Ba-substituted Ruddlesden-Popper Sr<sub>5</sub>Ti<sub>4</sub>O<sub>13</sub> (4 Ba on Sr sites per 2 f.u.), lowest arrangement found, stress-free, space group Fmm2, the ideal Ruddlesden-Popper cell's axes a ≤ b, single domain at 0 K and fixed strain / GGA-PBEsol (remark: the same calculation in r2SCAN+rVV10 missed its lab check; functionals disagree on how polar it is; the cell is polar, so this may be a frozen ferroelectric's response) / mean static permittivity 156 / static permittivity along a 205 / static permittivity along b 205 / static permittivity along c 57.5